Computed values

IrRu₅ [Cmmm, orthorhombic], (001) plane strained biaxially by -3% / DFT-r2SCAN / D(E) averaged from about 0.2 eV below to about 0.2 eV above EF: 0.931 states/eV per atom / E_strained − E_unstrained: 48.57 meV per atom / average of the two in-plane principal stresses (tension taken as positive): -19.30 GPa
CsHI₂ [I4/mcm, tetragonal] / OFR2 / V/N: 40 Å³ per atom
MnS₆F₂ [C2/m, monoclinic] / r²SCAN+rVV10 / calculated energy gap: 1.6 eV
Al₄S₄BrClI₂ [P1, triclinic] / rev-vdW-DF2 / me*: 0.53 m₀
PtGe [P63/mmc] / DFT-r2SCAN / reflectivity R(λ = 589 nm): 60.76 % / index of refraction n for 589 nm light: 2.185 / k (193 nm): 2.291
TiGeSe [P4/nmm], -0.5% uniaxial strain along [100] / DFT-r2SCAN / lattice parameter c: 7.910 Å / mass density: 6.475 g/cc / mean NN distance: 2.649 Å / minimum first-shell coordination distance d_min of Ti: 2.703 Å / longest Ti–X distance (X = first-shell neighbor): 2.847 Å / strain averaged over the two transverse directions: 0.118 %
Ba3FeSn2O9 [P-3m1], -1.6% uniaxial strain along [11-20] / DFT-PBEsol / V/N: 13 Å³ per atom
C6H4BClF3PO2 [C2/c] / MS-B86bl / calculated energy gap: 3.4 eV